DFT results

formula, symmetry, system, functional, remark, result
Li2Ga2SeS3, C2, -, PET-MAD-S 1.6+D3(BJ) (machine-learned potential), -, mean atomic volume 20.4 A^3/atom
RbKMnF6, F-43m, -, PBEsol+DMFT, -, largest long-lived d-shell local moment in the paramagnetic state 2.945 μ_B; maximum equal-time d-shell moment 3.099 μ_B
NbTe2, -, "point defect In_Nb in a sheet, 1/12 substitution", r2SCAN+rVV10, doubtful: it includes the strain energy of another functional's geometry, substitutional energy 1.91 eV
Zr3GaO, Cmcm, "neutral Ga-on-Zr antisite (15-fold site), 30-atom cell, from the pure elements", r2SCAN, -, defect formation energy 1.31 eV